Task: estimate the r2SCAN+rVV10 result for an O atom (bonded to N) of intact adsorbed NO on pristine copper (100) substrate (surface coverage 0.99 nm⁻²).
Answer: d_O-N 1.23 Å and Δz above the uppermost heavy atom of the adsorbate-free surface 2.3 Å